Calculations on C4O2S4 in P21/c (scheme: MBD, parts: molecules) with HSE06 without dispersion (on r2SCAN+rVV10's structures) yield a lattice energy E$_{latt}$ at the HSE06 level with no dispersion term of -2.2 kJ mol⁻¹.